DFT results

CaCuP(11-20) surface (P6_3/mmc, hexagonal), 6.0-Å-thick slab; PBEsol; surface energy γ: 1.31 J m-2
C40 niobium disilicide(0001) surface, 6.6-Å-thick slab; LDA (remark: doubtful: it includes the strain energy of another functional's geometry); surface energy γ: 2.61 J m-2
AlBAsSb(11-20) surface (R3m, rhombohedral), 5.8-Å-thick slab; PBE; surface energy γ: 0.79 J m-2
Fe5Co(0 1 0) surface (Cmmm, orthorhombic), 4.0-Å-thick slab; MACE-MPA-0 (machine-learned potential); surface energy γ: 2.26 J m-2
In2AlP2As (P3m1), (11-20) surface, 4.2 Å film; PBEsol+D3 (remark: doubtful: it includes the strain energy of another functional's geometry); surface energy γ: 0.75 J m-2
ordered Ga0.5Al0.5As(1 0 0) surface (Pmn2_1, orthorhombic), 8.1-Å-thick slab; PW91 (remark: doubtful: it includes the strain energy of another functional's geometry); surface energy γ: 0.56 J m-2
NbWSi4(0 1 0) surface (Cmmm, orthorhombic), 16.1-Å-thick slab; SevenNet-0 (machine-learned potential); surface energy γ: 1.24 J m-2
TiNbMo2(0 1 0) surface (Imm2, orthorhombic), 6.6-Å-thick slab; WC (remark: doubtful: it includes the strain energy of another functional's geometry); surface energy γ: 2.72 J m-2
Zn3S2Se(0 1 0) surface (Imm2, orthorhombic), 17.3-Å-thick slab; CHGNet 0.3.0 (machine-learned potential); surface energy γ: 0.35 J m-2
Au6Cu (R-3m), (11-20) surface, 4.4 Å film; EAM (force field); surface energy γ: 1.65 J m-2
KO3Br(11-20) surface (R3m, rhombohedral), 8.9-Å-thick slab; r²SCAN; surface energy γ: 0.20 J m-2
ordered Ta0.5Nb0.5As0.5P0.5(1 0 0) surface (Imm2, orthorhombic), 6.7-Å-thick slab; PBE (remark: doubtful: it includes the strain energy of another functional's geometry); surface energy γ: 2.38 J m-2
rock-salt NaCl (Fm-3m), (001) surface, 11.2 Å film; PBE (remark: doubtful: it includes the strain energy of another functional's geometry); surface energy γ: 0.13 J m-2; vs experimental value: surface energy = 0.3 J/m² ((001) face, extrapolated to 0 K, cleavage or contact angle)
MgHgTe2 (R3m), (11-20) surface, 9.2 Å film; PBEsol; surface energy γ: 0.26 J m-2
ScAl3O6(10-10) surface (P-3m1, trigonal), 10.9-Å-thick slab; SevenNet-l3i5 (machine-learned potential); surface energy γ: 1.10 J m-2
TiMoN (I41md), (110) surface, 5.9 Å film; r²SCAN+D3(BJ); surface energy γ: 3.36 J m-2
hcp Ag (P63/mmc), (0001) surface, 11.7 Å film; LDA (remark: doubtful: it includes the strain energy of another functional's geometry); surface energy γ: 1.18 J m-2; vs experimental value: Ag (Fm-3m): mean surface energy = 1.13 J/m² (solid-vapor)
tetragonal hafnium oxide(1 0 0) surface, 7.2-Å-thick slab; PBEsol (remark: doubtful: it includes the strain energy of another functional's geometry); surface energy γ: 1.15 J m-2
orthorhombic barium chloride(0 1 0) surface, 4.7-Å-thick slab; PBEsol; surface energy γ: 0.19 J m-2
Pt2Sn3(0001) surface (P6_3/mmc, hexagonal), 19.5-Å-thick slab; r²SCAN; surface energy γ: 0.84 J m-2
rocksalt scandium antimonide(0 0 1) surface, 14.7-Å-thick slab; PET-OMAD-S (machine-learned potential); surface energy γ: 0.63 J m-2
rocksalt hafnium nitride(0 0 1) surface (Fm-3m, cubic), 20.4-Å-thick slab; PBEsol (remark: doubtful: it includes the strain energy of another functional's geometry); surface energy γ: 1.71 J m-2
zinc-blende NbN (F-43m), (110) surface, 10.1 Å film; LDA (remark: doubtful: it includes the strain energy of another functional's geometry); surface energy γ: 1.47 J m-2
pyrite-type copper disulfide(0 0 1) surface, 5.7-Å-thick slab; PET-OMat-S (machine-learned potential); surface energy γ: 0.12 J m-2